First-principles data

Calculations on a neutral Te atom on Si's site in clean Si(001)-(2×1) (2.36 nm² surface cell) with RPBE//r2SCAN+rVV10 (remark: r2SCAN+rVV10 missed its lab check; a structure isn't fully relaxed; its electronic state is in doubt; may include the trapping of the dopant's carrier) yield a segregation energy from the ninth to the third atomic layer (between the dimer rows), negative if favourable of -0.65 eV and a segregation energy from layer 9 to layer 4 (between dimer rows), negative if favorable of -0.58 eV.

Calculations on Y on Ca's site in CaF2 (Fm-3m) (net spin 1 μB at charge 0 and 0 μB at charge -1, in a metastable form at charge 0) with HISS (remark: one charge is never the lowest (negative U); such values missed their lab check) yield an E_opt (vertical), electron photoionization to the conduction band from charge -1 of 2.64 eV and a vertical optical emission energy, defect to valence band, charge -1 before capture of 7.95 eV.

With RPBE//rev-vdW-DF2, we obtain for CH3C(CH2)NH2 on the Al/Cu-terminated (101) facet of the θ phase of CuAl2 (remark: the same calculation in rev-vdW-DF2 missed its lab check) a binding energy to the surface (negative if bound) of -0.23 eV and a ΔEf (vs. CH4(g), NH3(g), H2(g)) of 3.41 eV.

With r2SCAN+rVV10, we obtain for the band of the Hf-O stretch of OH bonded to Hf (mixed with the motion of the slab's own bonds; the highest in wavenumber of 3 such; one mode per cell) at the reacting site before the step Hf-O-H* + GaMe3 → Hf-O-GaMe2* + CH4 (earlier: HfCl4 binds at O-H and loses Cl as HCl, then H2O replaces the grafted group's Cl with OH, releasing HCl (three times)) on α-cristobalite SiO2(101) surface with 4.9 single silanol groups per nm² (cell area 1.6 nm²) (remark: not checked against measurements; less sure, as it couples to atoms that were held) a surface-normal component of the infrared intensity per cell of 98 km/mol.

Calculations on a surface Co atom (bonded to 9 Co, and to C of the adsorbate; level with the adsorbate-free surface's top heavy atom; one of 2 alike) beside the adsorbed product of the step ZnEt2 → ZnEt* + Et* on bare Co(0001) slab (at a coverage of 1.19/nm²) with PBEsol ΔSCF on r2SCAN+rVV10 geometries (remark: its lab check passed, but had no case like this; the product may have lower forms; about the mean of a spin-split line) yield a Co 2p3/2 CLS relative to the substrate component of -0.13 eV.

With HSE06 ΔSCF on r2SCAN+rVV10 geometries, we obtain for a C atom (in C12H33N4Zr; bonded to 3 H and C; C-C 1.53 Å; one of 3 alike) of reacted Zr(NEtMe)4 (turned into C12H33N4Zr (with H from the slab, on O)) on (0001)-oriented β-Si3N4 with surface concentrations of 6.0 × 10¹⁴ OH/cm² and 6.0 × 10¹⁴ NH/cm² (at a coverage of 0.67/nm²) (remark: its lab check passed, but had no case like this; the surface is metastable, as it has a lower form; other products may be lower) an EB(C 1s) (adsorbate-free surface E_vac = 0, calibrated to one experimental line) of 290.02 eV.

With rev-vdW-DF2 on r2SCAN+rVV10 geometries, we obtain for a lone H atom on monolayer h-BN (free-standing) with an SW (5-7-7-5) defect (site reached on arriving from below, the relaxed defect's two sides being inequivalent and one designated upper) (remark: the atom heals the defect) a total magnetic moment μ_tot (spin contribution) of 1 μ_B.

Calculations on Ti on Al's site in rhombohedral LaAlO3 (R-3c) (in its lowest form at each charge) with HSE06 (remark: rough, as the host's stress is far from linear; the supercell may bias an open shell's anisotropy; not checked against measurements) yield a formation energy sensitivity to equibiaxial tensile strain in the (001) plane for the defect with charge 0, ∂E_form/∂ε of -213 meV/%, a dE_f/dε for uniaxial stress ∥ [100] (ε > 0 in tension, q = 0, min. over orientations) of -51 meV/% and a strain derivative of the defect formation energy for uniaxial stress along [100] (tensile strain positive), charge state 0, maximum over defect orientations of -44 meV/%.

With PBEsol (partly with r2SCAN force constants) + T-matrix and Boltzmann transport, we obtain for P(O) in ZnInGaO4 (IGZO) (R3m, No. 160) (1 × 10²⁰ cm⁻³ defects in charge state +1, phosphorus relaxed away from the oxygen site surrounded by 3 Ga and 1 Zn, ordered structural model, phonon scattering by carriers ignored) (remark: the same calculation in r2SCAN missed its lab check on dopants that give free carriers; the defect's scattering is probably a little low; the real, disordered material conducts heat much less well) a c-axis lattice thermal conductivity κL at 300 K of 13.7 W/m-K.

With r2SCAN+rVV10, we obtain for an adsorbed In3 cluster on the basal plane of monolayer 1T-HfS2 (unreacted with the surface) (remark: this method missed its lab check) a relative energy of the upright or heaped isomer with respect to the flat-lying isomer of 0.99 eV.

With r2SCAN, we obtain for the O(N)-Al(Si) complex in sinoite (disilicon dinitride oxide) (most stable configuration of each charge state) (remark: not checked against measurements) a relaxation volume in charge state 0 of 3.1 Å^3, a formation energy sensitivity to equibiaxial tensile strain in the (001) plane for the defect with charge 0, ∂E_form/∂ε of -54 meV/% and a strain derivative of the defect formation energy under uniaxial tension along [100], charge state 0 of -39 meV/%.

With rev-vdW-DF2 on r2SCAN+rVV10 geometries, we obtain for the reaction Si-H + HBr → Si-Br + H2 of one molecule with one Si-H bond in amorphous SiC:H dielectric whose H atomic fraction is 42% (represented by Si40C44H60) (one representative 1.49 Å bond, attacked Si coordinated by 2 H and 2 C, leaving H by 1 Si) (remark: the same calculation in r2SCAN+rVV10 missed its lab check on reaction energies; the glass is a bond-switching model) an overall reaction energy from the separated molecule and glass to the reacted glass and gaseous by-product (negative if exothermic) of -0.12 eV.